At the rev-vdW-DF2 level, Cu3Sn4GeO8 (Pm, #6) (P = 3 GPa) (remark: doubtful: a label or description may not fit the structure that was computed) shows a mean distance from the Cu site to its first shell of neighbours of 2.135 Å.